First-principles data

formula	space group	method	result
MnCs₂Br₂Cl₄	I4/mmm	hybrid DFT (HSE06)	computed band gap 1.68 eV
Ba₃Na₃Sb₂As	P6̄2m	hybrid DFT (HSE06)	computed band gap 1.25 eV
Sr₂HgUS₅ (strontium mercury uranium sulfide)	Cmc2₁	r2SCAN+rVV10	occupied S 3p band center relative to the valence band maximum -3.07 eV
Ti-Ni-Al-Bi compound Ti₂Ni₂AlBi	I4̄2d	DFT (r2SCAN)	shear modulus μ 73.6 GPa; Young's modulus 185 GPa; Poisson's coefficient ν 0.26; ρ_calc 7.37 g/cm3; inverse volume compressibility 128 GPa; elastic anisotropy index Aᵁ 0.01